Zr monomer at an A step (square microfacet) on Cu(111)
functional: r2SCAN+rVV10
remark: the adatom is metastable, as it's lower once it enters or rearranges the surface
shortest distance to an Cu atom at the bottom of the step: 2.54 angstrom
Bader charge at the foot of the step: 1.31 e
size of the Hirshfeld local spin moment at the step foot: 0.00 Bohr magnetons